## AlB$_{2}$P$_{2}$As (No. 119)
hybrid DFT (HSE06) results
computed band gap: 1.4 eV

## TiNiAl2 (Cmcm), on the lattice of ScNiAl2
HISS results
computed band gap: 0.0 eV